clean (100) surface of TiN, C atom (bonded to 3 H and C; one of 3 alike) of intact adsorbed AlEt3, coverage = 0.86/nm2 by RPBE ΔSCF on r²SCAN+rVV10 geometries (remark: its lab check passed, but had no case like this; the hole is probably overscreened in this small cell) -> C 1s core-level binding energy (CLBE, Fermi-level reference, aligned to one measured peak) 285.61 eV
surface of dried amorphous SiO2, with exposed Si atoms under strain and 1.4 free OH per square nanometre, C atom (in CH3; bonded to 3 H, and to Si of the surface) of reacted GaMe3 (split into C2H6Ga (on O) and CH3 (on Si)), coverage = 0.69/nm2 by PBEsol ΔSCF on r²SCAN+rVV10 geometries (remark: its lab check passed, but had no case like this; one small patch, and a learned potential made the glass; the surface is metastable, as it has a lower form; other products may be lower) -> binding energy E_b of the carbon 1s level with respect to the vacuum level of the surface without adsorbates (calibrated to one measured line) 290.29 eV
Si(100)-2×1 surface saturated with H–Si–Si–OH dimers, all oriented the same way within a row, C atom (in a molecule with no bond to the surface; bonded to H and 2 O) of intact adsorbed HCOOH, coverage = 0.85/nm2 by HSE06 ΔSCF on r²SCAN+rVV10 geometries (remark: at best metastable, as a reacted form is lower; less sure, as electrons probably drifted into a level that the hole pulls down; a charge-transfer final state, so the main line may lie higher) -> binding energy E_b of the carbon 1s level with respect to the vacuum level of the surface without adsorbates (calibrated to one measured line) 293.24 eV
hydroxyl-terminated α-Al2O3(0001) at a bridging OH coverage of 15.3 nm⁻², C atom (in C2H5S; bonded to 3 H and C) of the adsorbed product of the step OH* + EtSH → SEt* + H2O, coverage = 0.73/nm2 by r²SCAN ΔSCF on r²SCAN+rVV10 geometries (remark: its lab check passed, but had no case like this; the product may have lower forms) -> binding energy E_b of the carbon 1s level with respect to the vacuum level of the surface without adsorbates (calibrated to one measured line) 289.17 eV
OH-terminated m-HfO2(-111) (terminal OH: 2.3 nm⁻², bridging OH: 2.3 nm⁻²), C atom (bonded to O and Ru; one of 3 alike) of intact adsorbed tricarbonyl(2,3-dimethylbutadiene)ruthenium, coverage = 0.76/nm2 by HSE06 ΔSCF on r²SCAN+rVV10 geometries (remark: its lab check passed, but had no case like this; less sure, as electrons probably drifted into a level that the hole pulls down) -> binding energy E_b of the carbon 1s level with respect to the vacuum level of the surface without adsorbates (calibrated to one measured line) 293.43 eV
pristine Cu(100), C atom (bonded to H, N and C, and to Cu of the surface; one of 2 alike) of intact adsorbed pyridine, coverage = 0.99/nm2 by r²SCAN ΔSCF on r²SCAN+rVV10 geometries (remark: its lab check passed, but had no case like this) -> C 1s core-level binding energy (CLBE, Fermi-level reference, aligned to one measured peak) 284.90 eV
Ru(0001), with a quarter layer of O in hcp hollows (2×2), C atom (bonded to 3 H and Si; C-Si 1.89 Å; one of 2 alike) of intact adsorbed SiMe3(NHSiMe3), coverage 0.99 per nm² by PBEsol ΔSCF on r²SCAN+rVV10 geometries (remark: its lab check passed, but had no case like this) -> C 1s core-level binding energy (CLBE, Fermi-level reference, aligned to one measured peak) 283.51 eV
clean (110) surface of RuAl, C atom (bonded to H, 2 C and Ru; one of 3 alike) of intact adsorbed (2,4-dimethylpentadienyl)(ethylcyclopentadienyl)ruthenium, coverage = 1.00/nm2 by r²SCAN ΔSCF on r²SCAN+rVV10 geometries (remark: its lab check passed, but had no case like this; partly dissociated, with a bond stretched by over 18%) -> C 1s core-level binding energy (CLBE, Fermi-level reference, aligned to one measured peak) 284.06 eV
0.5 ML O(3-fold hollow)/Mo(110)-(2×1), C atom (in C6H18N3Ti; bonded to 3 H and N; one of 6 alike) of the adsorbed product of the step Ti(NMe2)4 → Ti(NMe2)3* + NMe2*, coverage = 0.89/nm2 by PBEsol ΔSCF on r²SCAN+rVV10 geometries (remark: its lab check passed, but had no case like this; the product may have lower forms) -> C 1s core-level binding energy (CLBE, Fermi-level reference, aligned to one measured peak) 285.31 eV
pristine C54 TiSi2(001), C atom (bonded to H and 2 C) of intact adsorbed pyrrole, coverage = 0.64/nm2 by RPBE ΔSCF on r²SCAN+rVV10 geometries (remark: its lab check passed, but had no case like this; the thin slab distorts; the surface is metastable, as it has a lower form) -> C 1s core-level binding energy (CLBE, Fermi-level reference, aligned to one measured peak) 284.52 eV
pristine W(110), C atom (in CO; bonded to O, and to 4 W of the surface) of reacted CO2 (split into CO (on W) and O (on W)), coverage = 0.88/nm2 by PBEsol ΔSCF on r²SCAN+rVV10 geometries (remark: its lab check passed, but had no case like this; other products may be lower) -> C 1s core-level binding energy (CLBE, Fermi-level reference, aligned to one measured peak) 284.92 eV
clean amorphous InGaZnO4 surface, C atom (bonded to 3 H and N; one of 10 alike) of intact adsorbed Ta(NMe2)5, coverage = 0.86/nm2 by r²SCAN ΔSCF on r²SCAN+rVV10 geometries (remark: its lab check passed, but had no case like this; one small patch, and a learned potential made the glass; partly dissociated, with a bond stretched by over 18%; at best metastable, as a reacted form is lower; a bond of the surface opens) -> binding energy E_b of the carbon 1s level with respect to the vacuum level of the surface without adsorbates (calibrated to one measured line) 291.19 eV
(0001) surface of β-Si3N4 with NH2 and NH coverages of 6.0 and 6.0 nm⁻², C atom (in C4H10AlO; bonded to H, O and 2 C) of the adsorbed product of the step N-H* + AlMe2(OiPr) → N-AlMe(OiPr)* + CH4, coverage = 0.67/nm2 by PBEsol ΔSCF on r²SCAN+rVV10 geometries (remark: its lab check passed, but had no case like this; the product may have lower forms) -> binding energy E_b of the carbon 1s level with respect to the vacuum level of the surface without adsorbates (calibrated to one measured line) 290.25 eV
clean (110) surface of GaAs, C atom (bonded to 2 O and C) of intact adsorbed acetic acid, coverage = 0.74/nm2 by r²SCAN ΔSCF on r²SCAN+rVV10 geometries (remark: its lab check passed, but had no case like this; less sure, as electrons probably drifted into a level that the hole pulls down) -> binding energy E_b of the carbon 1s level with respect to the vacuum level of the surface without adsorbates (calibrated to one measured line) 293.64 eV
pristine Ir(111), C atom (bonded to H and 2 C, and to Ir of the surface; one of 2 alike) of intact adsorbed pyrrole, coverage = 0.98/nm2 by PBEsol ΔSCF on r²SCAN+rVV10 geometries (remark: its lab check passed, but had no case like this) -> C 1s core-level binding energy (CLBE, Fermi-level reference, aligned to one measured peak) 284.66 eV
clean m-ZrO2(-111), C atom (bonded to O and Mo; one of 5 alike) of intact adsorbed Mo(CO)6, coverage = 0.75/nm2 by HSE06 ΔSCF on r²SCAN+rVV10 geometries (remark: its lab check passed, but had no case like this) -> binding energy E_b of the carbon 1s level with respect to the vacuum level of the surface without adsorbates (calibrated to one measured line) 292.43 eV
bare Ge(100) slab with p(2×2) dimer buckling, C atom (bonded to 3 H and C) of intact adsorbed acetic acid, coverage = 0.78/nm2 by r²SCAN ΔSCF on r²SCAN+rVV10 geometries (remark: less sure, as electrons probably drifted into a level that the hole pulls down) -> binding energy E_b of the carbon 1s level with respect to the vacuum level of the surface without adsorbates (calibrated to one measured line) 291.15 eV
gaseous benzotriazole, C atom (bonded to H and 2 C; C-C 1.38 to 1.41 Å; the lower in binding energy of 2 such), free gas-phase molecule by RPBE ΔSCF on r²SCAN+rVV10 geometries -> vacuum-referenced C 1s core-level binding energy calibrated against one experimental peak 290.37 eV, C 1s core-level shift with respect to C bound to 4 H atoms in gaseous CH4 -0.47 eV
distorted, bare (100) slab of cubic TaN, C atom (bonded to 3 H and C; one of 2 alike) of intact adsorbed acetylacetone (enol), coverage = 0.65/nm2 by r²SCAN ΔSCF on r²SCAN+rVV10 geometries (remark: its lab check passed, but had no case like this; the thin slab distorts; the surface is metastable, as it has a lower form; the slab is probably too thin, so it may be 0.4 eV off; at best metastable, as a reacted form is lower) -> C 1s core-level binding energy (CLBE, Fermi-level reference, aligned to one measured peak) 285.35 eV
bare AlN(10-10), C atom (bonded to 3 H and Al) of intact adsorbed AlMe2Cl, coverage 1.08 per nm² by PBEsol ΔSCF on r²SCAN+rVV10 geometries (remark: its lab check passed, but had no case like this; at best metastable, as a reacted form is lower) -> binding energy E_b of the carbon 1s level with respect to the vacuum level of the surface without adsorbates (calibrated to one measured line) 288.81 eV
clean (110) surface of NiAl, C atom (bonded to H, O and 2 C) of intact adsorbed AlMe2(OiPr), coverage = 1.08/nm2 by r²SCAN ΔSCF on r²SCAN+rVV10 geometries (remark: its lab check passed, but had no case like this) -> C 1s core-level binding energy (CLBE, Fermi-level reference, aligned to one measured peak) 286.10 eV
gaseous bis(tert-butylimido)bis(dimethylamido)molybdenum (Mo(NtBu)2(NMe2)2), C atom (bonded to 3 H and N; one of 4 alike), free gas-phase molecule by RPBE ΔSCF on r²SCAN+rVV10 geometries (remark: its lab check passed, but lacked some of these elements) -> vacuum-referenced C 1s core-level binding energy calibrated against one experimental peak 290.67 eV, C 1s core-level shift with respect to C bound to 4 H atoms in gaseous CH4 -0.17 eV